Calculated properties

| Compound | Symmetry | System | Theory | Remark | Result |
|---|---|---|---|---|---|
| Cl2 I1 Li3 (100) surface | #139 | 7.8 Å film | DFT-HSE06 | - | conduction band minimum below the vacuum level 1.65 eV |
| ordered In0.5Ga0.5Se | #186 | - | r2SCAN+rVV10 | doubtful: it includes the strain energy of another functional's geometry | formation energy -0.63 eV per atom |
| Al1 In5 P6 | #157 | - | DFT-PBE | - | electron effective mass 0.08 m_e |
| TiAu | - | (110) film, about 7 Å thick | DFT-r2SCAN | doubtful | workfunction 4.06 eV |
| B1 hafnium monocarbide (110) surface | - | 8.2 Å film | DFT-PBE | - | mean nearest-neighbor separation 2.251 angstrom; geometric slab thickness excluding atomic radii 6.481 angstrom; minimum interatomic distance 2.192 angstrom |
| Pt1 Si2 Ti1 | - | thin film exposing the (010) face, about 9 Å thick (on the ordered crystal's own axes) | DFT-PBE | - | density of states within about 0.2 eV of the Fermi energy 0.578 states/eV per atom |
| NaAgClBr | R3m | (11-20) surface, 6.1 Å film | DFT (LDA) | doubtful: it includes the strain energy of another functional's geometry | surface formation energy 0.38 J m⁻² |
| In2PAs | Pm | - | PET-OMAD-S (machine-learned potential) | - | formation energy -0.20 eV per atom |
| Al1 As1 Ga3 P2 Sb1 | #25 | - | DFT-PBEsol | - | bulk modulus B_0 72 GPa |
| Hg1 K2 O2 (100) surface | #139 | 7.8 Å film | DFT-PBEsol | - | mean nearest-neighbor separation 2.176 angstrom; geometric slab thickness excluding atomic radii 6.066 angstrom; minimum interatomic distance 1.966 angstrom |
| Al1 Bi2 Fe1 O6 | #146 | neutral antisite aluminum on the bismuth sublattice (site 2 of 2), 40-atom cell | DFT-PBEsol | not the ground state | cell spin magnetic moment 20 Bohr magnetons; maximum spin magnetic moment on a single atom 3.943 Bohr magnetons |
| Al3 Co1 Ni2 (010) surface | #11 | 8.0 Å film | DFT-PBEsol | - | mean nearest-neighbor separation 2.413 angstrom; geometric slab thickness excluding atomic radii 6.267 angstrom; minimum interatomic distance 2.364 angstrom |